Computed values

We ran DFT-r2SCAN on NbMoRu (P4/nmm) and found that its hyperbolic bandwidth is 0.00 eV and its mean imaginary part of the interband dielectric function from 800 to 2500 nm is 54.
When CaAg2Zn (Pnma) is calculated with DFT-r2SCAN, the hyperbolic bandwidth is 0.00 eV and the mean imaginary part of the interband dielectric function from 800 to 2500 nm is 37.
When LaAu2Zn4 (P42/mnm) is calculated with DFT-r2SCAN, the hyperbolic bandwidth is 0.00 eV and the mean imaginary part of the interband dielectric function from 800 to 2500 nm is 51.
We ran DFT-r2SCAN on Sc5Pt4Al (P4/mmm) and found that its hyperbolic bandwidth is 0.00 eV and its mean imaginary part of the interband dielectric function from 800 to 2500 nm is 27.
We ran DFT-r2SCAN on CaIrZn2 (Cmcm) and found that its hyperbolic bandwidth is 0.00 eV and its mean imaginary part of the interband dielectric function from 800 to 2500 nm is 33.
We ran DFT-r2SCAN on Sr2Zn15In2 (R-3m) and found that its hyperbolic bandwidth is 0.00 eV and its mean imaginary part of the interband dielectric function from 800 to 2500 nm is 67.
When TaIr3In2 (P4/mmm) is calculated with DFT-r2SCAN, the hyperbolic bandwidth is 0.00 eV and the mean imaginary part of the interband dielectric function from 800 to 2500 nm is 24.
When Sc3Pt3Al8 (C2/m) is calculated with DFT-r2SCAN, the hyperbolic bandwidth is 0.00 eV and the mean imaginary part of the interband dielectric function from 800 to 2500 nm is 39.
When SrCuZn3 (Cmcm) is calculated with DFT-r2SCAN, the hyperbolic bandwidth is 0.00 eV and the mean imaginary part of the interband dielectric function from 800 to 2500 nm is 42.
When CuPtSnS4 (Imma) is calculated with DFT-r2SCAN, the hyperbolic bandwidth is 0.00 eV and the mean imaginary part of the interband dielectric function from 800 to 2500 nm is 7.2.
When Ca2Pd3CuAs4 (P-4m2) is calculated with DFT-r2SCAN, the hyperbolic bandwidth is 0.00 eV and the mean imaginary part of the interband dielectric function from 800 to 2500 nm is 39.
We ran DFT-r2SCAN on Mg6Zn2Al (Immm) and found that its hyperbolic bandwidth is 0.00 eV and its mean imaginary part of the interband dielectric function from 800 to 2500 nm is 76.
When Zr2Ni2Si (C2/c) is calculated with DFT-r2SCAN, the hyperbolic bandwidth is 0.00 eV and the mean imaginary part of the interband dielectric function from 800 to 2500 nm is 45.
We ran DFT-r2SCAN on Hf5NbIn2 (I4/mmm) and found that its hyperbolic bandwidth is 0.00 eV and its mean imaginary part of the interband dielectric function from 800 to 2500 nm is 30.
We ran DFT-r2SCAN on Mg8Rh2Ga (C2/m) and found that its hyperbolic bandwidth is 0.00 eV and its mean imaginary part of the interband dielectric function from 800 to 2500 nm is 45.
We ran DFT-r2SCAN on Sr2Rh3CuAs4 (P-4m2) and found that its hyperbolic bandwidth is 0.00 eV and its mean imaginary part of the interband dielectric function from 800 to 2500 nm is 31.
We ran DFT-r2SCAN on TiCuZn (P-6m2) and found that its hyperbolic bandwidth is 0.00 eV and its mean imaginary part of the interband dielectric function from 800 to 2500 nm is 44.
We ran DFT-r2SCAN on Sr2Pd4BiAs3 (P-4m2) and found that its hyperbolic bandwidth is 0.00 eV and its mean imaginary part of the interband dielectric function from 800 to 2500 nm is 36.
When Ca2GaSi3 (Fmmm) is calculated with DFT-r2SCAN, the hyperbolic bandwidth is 0.00 eV and the mean imaginary part of the interband dielectric function from 800 to 2500 nm is 25.
We ran DFT-r2SCAN on Zr2IrGa8 (P4/mmm) and found that its hyperbolic bandwidth is 0.00 eV and its mean imaginary part of the interband dielectric function from 800 to 2500 nm is 40.
We ran DFT-r2SCAN on YAgIn6 (Cmmm) and found that its hyperbolic bandwidth is 0.00 eV and its mean imaginary part of the interband dielectric function from 800 to 2500 nm is 73.
We ran DFT-r2SCAN on LaPt2Ge2 (P2_1/m) and found that its hyperbolic bandwidth is 0.00 eV and its mean imaginary part of the interband dielectric function from 800 to 2500 nm is 35.
When RbHgSnTe3 (Cmcm) is calculated with r²SCAN+rVV10, the hyperbolic bandwidth is 0.11 eV and the mean imaginary part of the interband dielectric function from 800 to 2500 nm is 3.9.
When CaMgAg4Al2 (R-3m) is calculated with DFT-r2SCAN, the hyperbolic bandwidth is 0.00 eV and the mean imaginary part of the interband dielectric function from 800 to 2500 nm is 28.